Calculated properties

CoMgAs (space group Pnma, no. 62), (010) surface, 3.9 Å film by LDA → mean density of states in a window of roughly ±0.2 eV centred on E_F 0.748 states/eV per atom
ScTi2N2 (space group Immm), (010) surface, 10.3 Å film by vdW-DF2 → mean density of states in a window of roughly ±0.2 eV centred on E_F 0.738 states/eV per atom
Ta4Nb5 (space group P-3m1), (10-10) surface, 4.0 Å film by HISS → mean density of states in a window of roughly ±0.2 eV centred on E_F 0.928 states/eV per atom
CuPt2, (0001)-oriented slab, about 13 Å thick, with Ni for the outermost Pt by HSE → mean density of states in a window of roughly ±0.2 eV centred on E_F 0.402 states/eV per atom, spin polarisation of the electronic states near the Fermi level -19.76 %, largest on-site spin moment 1.079 μ_B
Cu4As (space group I4/m, no. 87), (110) surface, 4.1 Å film by LDA → mean density of states in a window of roughly ±0.2 eV centred on E_F 0.565 states/eV per atom
AlCuV, (001)-oriented slab, about 8 Å thick by GGA-PBEsol → mean density of states in a window of roughly ±0.2 eV centred on E_F 0.596 states/eV per atom
TiRu3Al2 (space group P4/mmm), (101) surface, 11.4 Å film by GAM → mean density of states in a window of roughly ±0.2 eV centred on E_F 0.669 states/eV per atom
YPt3As (space group I4mm), (100) surface, 8.0 Å film by LDA → mean density of states in a window of roughly ±0.2 eV centred on E_F 0.647 states/eV per atom
In4AgLa5 (space group P4/mmm, no. 123), (110) surface, 10.4 Å film by r²SCAN → mean density of states in a window of roughly ±0.2 eV centred on E_F 0.860 states/eV per atom
Co2ZrY (space group P4/mmm, no. 123), (110) surface, 9.0 Å film by HSE → mean density of states in a window of roughly ±0.2 eV centred on E_F 0.449 states/eV per atom
LuNi, (010) film, about 8 Å thick, with Sc for the outermost Lu by PBEsol+SOC → mean density of states in a window of roughly ±0.2 eV centred on E_F 0.812 states/eV per atom
Ge2Te3 (space group R-3m, no. 166), 2D sheet, 2 layers by TM → mean density of states in a window of roughly ±0.2 eV centred on E_F 0.589 states/eV per atom
Ba5CaMg4 (space group P4/mmm), (101) surface, 12.7 Å film by HSE (remark: doubtful) → mean density of states in a window of roughly ±0.2 eV centred on E_F 0.948 states/eV per atom
ReW2S3Se3 (space group Cm, no. 8) by LDA → mean density of states in a window of roughly ±0.2 eV centred on E_F 0.529 states/eV per atom
VMgN2 (space group R-3m, no. 166), (11-20) surface, 8.7 Å film by GGA-PBEsol → mean density of states in a window of roughly ±0.2 eV centred on E_F 0.440 states/eV per atom, spin polarisation of the electronic states near the Fermi level 35.83 %, largest on-site spin moment 0.471 μ_B
CuRh3Ti2, (10-10)-oriented slab, about 7 Å thick ({211} on the underlying cubic axes) by BEEF-vdW → mean density of states in a window of roughly ±0.2 eV centred on E_F 0.825 states/eV per atom
CuRbTe3 (space group C2/c, no. 15), (001) surface, 11.5 Å film by vdW-DF3-opt2 → mean density of states in a window of roughly ±0.2 eV centred on E_F 0.460 states/eV per atom
Ga2Zn6Mg (space group Immm, no. 71), (010) surface, 3.7 Å film by r²SCAN → mean density of states in a window of roughly ±0.2 eV centred on E_F 0.424 states/eV per atom
InPdCa4 (space group C2/c, no. 15), (001) surface, 11.2 Å film by SOGGA → mean density of states in a window of roughly ±0.2 eV centred on E_F 0.642 states/eV per atom
CsCo2S2 (space group I4/mmm), (101) surface, 10.7 Å film by GGA-PBEsol → mean density of states in a window of roughly ±0.2 eV centred on E_F 0.700 states/eV per atom, spin polarisation of the electronic states near the Fermi level 31.96 %, largest on-site spin moment 0.672 μ_B
CoLa4Te2 (space group I4/mmm, no. 139) by vdW-DF3-opt1 → mean density of states in a window of roughly ±0.2 eV centred on E_F 0.808 states/eV per atom
PdMo2Hf3 (space group Cmmm, no. 65), (010) surface, 20.6 Å film by LDA → mean density of states in a window of roughly ±0.2 eV centred on E_F 1.024 states/eV per atom
Sn2Ni2ScLa (space group P-3m1, no. 164), (10-10) surface, 3.8 Å film by r²SCAN → mean density of states in a window of roughly ±0.2 eV centred on E_F 1.371 states/eV per atom
PtCo2Te6 (space group P-31m, no. 162), (10-10) surface, 11.6 Å film by HISS → mean density of states in a window of roughly ±0.2 eV centred on E_F 0.355 states/eV per atom
Pd2Te (space group I4/mmm, no. 139), (001) surface, 8.2 Å film by rev-vdW-DF2 → mean density of states in a window of roughly ±0.2 eV centred on E_F 0.652 states/eV per atom
AuHf6As2 (space group P-62m, no. 189), (10-10) surface, 12.8 Å film by GGA-PBEsol → mean density of states in a window of roughly ±0.2 eV centred on E_F 0.916 states/eV per atom
NbTiGe (space group I4/mmm, no. 139), (001) surface, 14.2 Å film by HSE → mean density of states in a window of roughly ±0.2 eV centred on E_F 0.420 states/eV per atom
Ni2PdFe2Mn (space group P4/mmm, no. 123) by GGA-PBEsol → mean density of states in a window of roughly ±0.2 eV centred on E_F 0.793 states/eV per atom, spin polarisation of the electronic states near the Fermi level -37.32 %, Hill shear modulus 85.09 GPa, polycrystalline Young's modulus (Hill) 221.1 GPa, C11 319.5 GPa, C12 48.82 GPa
Ir3Ru (space group P4/mmm, no. 123), (110) surface, 9.5 Å film by HISS (remark: doubtful) → mean density of states in a window of roughly ±0.2 eV centred on E_F 0.821 states/eV per atom
NiIr2La2 (space group Immm, no. 71) by BLYP → mean density of states in a window of roughly ±0.2 eV centred on E_F 0.563 states/eV per atom
Zr3N2 (space group R-3c, no. 167) by r²SCAN → mean density of states in a window of roughly ±0.2 eV centred on E_F 0.418 states/eV per atom
Zn2IrGe (space group P63/mmc, no. 194), (0001) surface, 8.2 Å film by GGA-PBEsol → mean density of states in a window of roughly ±0.2 eV centred on E_F 0.244 states/eV per atom